Computed values

* Au deposited at 330 K and 0.1 ML/s on Pd(100) under −2% strain: DFT-PBE intralayer diffusion barrier 0.553 eV, step-descent barrier 0.483 eV
* Pd deposited on Pd(100) at 450 K at a rate of 0.2 ML/s: VASP (PBE) intralayer diffusion barrier 0.737 eV, step-descent barrier 0.901 eV, base-10 logarithm of the areal density of islands in cm⁻² 12.50, proportion of seed left uncovered after 1 monolayers 30.2 %, proportion of atoms entering the seed by place exchange 0.0 %